When tetragonal TaCo2Al5 (No. 139) is calculated with HISS, the calculated E_gap is 0.00 eV.
When trigonal HgB2C8N8 (No. 164) is calculated with HSE06+D3(BJ), the calculated smallest direct gap is 6.366 eV.
When orthorhombic ScSeCl (No. 59) is calculated with HSE06+D3, the V/N is 25.4 Å3/atom.
We ran HSE06 hybrid DFT on tetragonal Ba2HfO4 (No. 139) (pressurized to 15 GPa) and found that its G_Hill is 70.64 GPa, its VRH-averaged elastic modulus E is 188.7 GPa, its stiffness matrix element C11 is 363.5 GPa, its stiffness matrix element C12 is 101.1 GPa, its stiffness matrix element C13 is 115.6 GPa and its stiffness matrix element C44 is 37.42 GPa.
We ran DFT (PBEsol) on tetragonal YMgAsO (No. 129) (remark: doubtful) and found that its electron band mass is 0.32 m_e.
We ran r2SCAN meta-GGA on orthorhombic CrRuP (No. 62) and found that its unit-cell parameter a is 6.176 Å, its lattice constant b is 3.774 Å, its lattice parameter c is 6.889 Å, its density ρ is 7.614 g/cc, its mean distance to the closest neighbouring atom is 2.374 Å and its shortest bond length from P to its first coordination sphere is 2.291 Å.
When O1-NiO2 (P-3m1) (-3% uniaxial strain along [0001]) is calculated with r2SCAN+D3(BJ), the calculated smallest direct gap is 1.442 eV.
When tetragonal NbRu4Al3 (No. 123) is calculated with PET-OMAD-S (machine-learned potential), the stiffness matrix element C44 is 108.4 GPa, the Poisson's ratio (Voigt–Reuss–Hill average) is 0.290, the isotropic aggregate VP is 6.348 km s⁻¹, the polycrystalline transverse sound velocity is 3.453 km s⁻¹ and the Debye temperature derived from elastic moduli is 478.9 K.
When KMnBiCl6 (P312) (spins alternating (10-10) planes) is calculated with r2SCAN meta-GGA, the calculated E_gap is 3.60 eV.
When tetragonal La2Rh4FeAs3 (No. 115) is calculated with HSE06 hybrid DFT, the magnetic moment is 0.33 μB per atom.
When monoclinic Mg2ZnSnO4 (No. 12) is calculated with HSE06 hybrid DFT, the calculated E_gap is 1.28 eV.
We ran optPBE-vdW on Lu9ZnGa2 (Cmmm) (on the lattice of Y9ZnGa2) and found that its electronic DOS in a window of about ±0.4 eV centered on the Fermi energy is 1.094 states/eV per atom.
When ZrTaSTe3 (P3m1) (-3% biaxial strain in the (0001) plane) is calculated with SCAN+rVV10, the V/N is 25.4 Å3/atom.
When rhombohedral CdMg3O4 (No. 166) is calculated with DFT (PBEsol), the electron band mass is 0.33 m_e.
When cubic CaSiSe3 (No. 221) is calculated with MACE-MPA-0 (machine-learned potential), the minimum optical phonon frequency ω_min at the Γ point (imaginary modes negative) is -143.5 cm-1.
We ran r2SCAN meta-GGA on rhombohedral CsSbTe2 (No. 160) (remark: doubtful) and found that its harmonic mean of the directional hole effective masses is 1.423 m_e.
We ran vdW-DF-C09 on rhombohedral MgZnSSe (No. 160) and found that its electron band mass is 0.16 m_e.
When rhombohedral Ga5NAs3P (No. 160) is calculated with r2SCAN meta-GGA, the V/N is 19.9 Å3/atom.
When orthorhombic SnTe (stannous telluride) (No. 62) (+5.4% shear deformation between [010] and [001]) is calculated with rMS-RPBEl (remark: doubtful: the gap is so narrow that the bands may be crossed or inverted), the calculated E_gap is 0.07 eV. As measured, unstrained SnTe (rock salt) has a band gap of 0.18 eV (300 K, direct).
We ran DFT-LDA on cubic NaAu3VTe4 (No. 215) (remark: doubtful: it includes the strain energy of another functional's geometry) and found that its ΔEf is -0.15 eV/atom.
We ran r2SCAN meta-GGA on monoclinic ScTaCoSi2 (No. 12) (-1% isotropic strain within the (010) plane) and found that its electronic DOS in a window of about ±0.2 eV centered on the Fermi energy is 0.584 states/eV per atom, its strain energy per atom is 3.021 meV/atom and its mean in-plane stress (negative in compression) is -3.307 GPa.
We ran r2SCAN+rVV10 on cubic ZnCoAl4O8 (No. 216) and found that its electron band mass is 2.97 m_e.
We ran PET-OMat-S (machine-learned potential) on tetragonal Pd7PbP2 (No. 139) (+2.4% equibiaxial strain in (001), other strain components zero) and found that its strain energy per atom is 17.34 meV/atom and its mean in-plane stress (negative in compression) is 6.696 GPa.
We ran PET-OMat-S (machine-learned potential) on VAg4 (C2/m) and found that its V/N is 17.4 Å3/atom.